First-principles data

| Formula | Space group | Case | Theory | Remark | Result |
|---|---|---|---|---|---|
| PbInSeI | R3m, #160 | - | r²SCAN+rVV10 | - | largest eigenvalue of κ_lat (r2SCAN, phonon BTE, T = 300 K) 0.81 W/(m·K) |
| magnesium fluorosilicate | P312, #149 | - | DD-r²SCANH | - | calculated Eg 14.74 eV |
| Sn3Ge | P-4m2 | - | r²SCAN+rVV10 | - | magnetization M 0.00 μB/atom |
| NiZn2 | Cmcm | - | r²SCAN | - | calculated Eg 0.00 eV |
| In5As3Se3 | Pmm2, #25 | - | HSE | - | HSE06 Fermi surface complexity factor for electrons 0.9; smallest principal electron effective mass (HSE06) 0.09 m0; HSE06 electron effective mass along the heaviest direction 0.11 m0; minimum vertical separation between the two lowest conduction bands near the CBM (HSE06) 1.49 eV; assured n-type complexity factor calculated with the HSE06 hybrid functional 0.9; assured DOS mass md* for electrons from HSE06 0.09 m0 |
| Li19Cu2Zn3Si8 | P-4, #81 | - | GGA-PBEsol | - | enthalpy of formation -0.28 eV per atom |
| Ti2W3Re2Os(01-12) | R-3m, #166 | - | r²SCAN | - | surface energy σ 3.72 J/m2 |
| CoMn4N5 | I4/m, #87 | - | r²SCAN | - | shear modulus 124 GPa; elastic modulus 317 GPa |
| rock-salt lutetium monotelluride | Fm-3m, #225 | - | r²SCAN+rVV10 | - | ρ_calc 9.35 g cm⁻³; E_compound − E_competing phases 62 meV per atom; E_coh 4.81 eV per atom; electronic DOS g(EF) 0.53 per eV per atom |
| Pt7I2Br12 | Cmce, #64 | - | r²SCAN | - | bulk modulus B 8 GPa |
| Cu9Be4AuSi4B2S20 | I-4 | temperature: 300 | Boltzmann equation in r²SCAN | - | mean fractional phonon linewidth ⟨Γ/ω⟩ at T = 300 K from r²SCAN 3.1 %; fractional contribution of intermode tunnelling to κph at T = 300 K from the phonon Boltzmann equation in r2SCAN 33.10 % |
| SO2Cl2 | Fdd2 | - | optB86b-vdW | - | calculated Eg 3.56 eV |
| Sn3As3P | I213, #199 | temperature: 300 | Boltzmann equation in PET-MAD, on a structure that the potential relaxed and DFT didn't | - | wave-like tunneling fraction of κL at 300 K from the Boltzmann transport equation with a machine learning potential 2.00 %; four-phonon scattering fraction for heat-carrying phonons at 300 K (BTE, MLIP) 10.0 %; thermal-conductivity-weighted median phonon mean free path at 300 K from the BTE with a machine-learning interatomic potential 177.6 nm; MLIP lattice thermal conductivity in the a direction at 300 K from the phonon BTE 7.24 W/(m·K); lattice contribution to the thermal conductivity along b at 300 K (Boltzmann transport, ML interatomic potential) 7.24 W/(m·K); c-axis κ_lat at 300 K from Boltzmann transport with a machine-learned force field 7.24 W/(m·K) |
| CuHg2InS4 | I-42m, #121 | temperature: 300, mass of: S, mass: 79.0 | Boltzmann equation in r²SCAN, with S's mass set to 79 | without scattering by electrons | average lattice thermal conductivity at 300 K (BTE, r2SCAN) with the atomic mass of one element changed 1.36 W/(m·K); maximum directional κL at 300 K from the r2SCAN phonon Boltzmann transport equation with one element's mass modified 1.57 W/(m·K); r2SCAN BTE phonon thermal conductivity κph in the direction of poorest heat conduction at 300 K, with one element assigned a different mass 0.94 W/(m·K); ratio of κph along the most conductive direction to that along the least conductive at 300 K with one element assigned a different mass (Boltzmann transport, r²SCAN meta-GGA) 1.67; direction-averaged κL at 300 K without isotope scattering (r2SCAN phonon BTE, modified atomic mass for one element) 1.36 W/(m·K); κph,a (300 K, r2SCAN BTE, modified mass for one atomic species) 1.57 W/(m·K) |
| Be2Si3CN4 | Cmc21 | - | HSE | - | calculated direct band gap 5.20 eV; ρ_calc 3.26 g cm⁻³; E_compound − E_competing phases 37 meV per atom |
| In3S4 | Cmmm | - | isotropic Eliashberg theory in r²SCAN | - | Tc (isotropic Migdal–Eliashberg) 0.2 K |